Task: estimate the rev-vdW-DF2 result for the transition state for diffusion of O into the Al-terminated γ-TiAl(110) surface (indices of the four-atom cell, the most weakly bound atom of an adsorbed layer of 10.2 O atoms/nm² (7 per cell), with the others left on the surface, between its most stable site on the surface and that up to 2.15 Å deep) (remark: the saddle leads to a state with another adatom moved).
Answer: Δz of O from the topmost clean-surface atoms (positive outward) -0.84 Å, O–Al NN distance 1.88 Å, O–Ti NN distance 2.02 Å, distance from O to its nearest O neighbor in the adlayer 2.65 Å and AIM atomic charge q_O -1.58 e

Task: estimate the rev-vdW-DF2 result for interstitial O beneath the Si-terminated C49-TiSi<sub>2</sub>(021) surface (axes a < c < b, the most weakly bound atom of an adsorbed layer of 4.9 O atoms/nm² (4 per cell), with the others left on the surface, most stable site up to 2.37 Å deep) (remark: the real surface would probably be partly covered by its own adatoms).
Answer: Δz of O from the topmost clean-surface atoms (positive outward) -1.87 Å, O–Si NN distance 1.74 Å, O–Ti NN distance 2.00 Å, distance from O to its nearest O neighbor in the adlayer 2.69 Å and AIM atomic charge q_O -1.61 e

Task: estimate the rev-vdW-DF2 result for subsurface interstitial O under the stepped Ir(211) surface (the most weakly bound atom of an adsorbed layer of 15.1 O atoms/nm² (11 per cell), with the others left on the surface, most stable site up to 2.15 Å deep).
Answer: Δz of O from the topmost clean-surface atoms (positive outward) -0.31 Å, O–Ir NN distance 2.01 Å, distance from O to its nearest O neighbor in the adlayer 2.51 Å and AIM atomic charge q_O -0.89 e

Task: estimate the rev-vdW-DF2 result for the transition state for O diffusion into Si/Ti-terminated TiSi(210) (axes b < c < a, 1.0 O atoms/nm², between its most stable site on the surface and that up to 2.15 Å deep).
Answer: Δz of O from the topmost clean-surface atoms (positive outward) -0.56 Å, O–Si NN distance 1.67 Å, O–Ti NN distance 1.92 Å and AIM atomic charge q_O -1.49 e